We ran rVV10 on substitutional Se on the I site in CaI2 (#166) (1 out of 24) and found that its cell spin magnetic moment is 1 Bohr magnetons.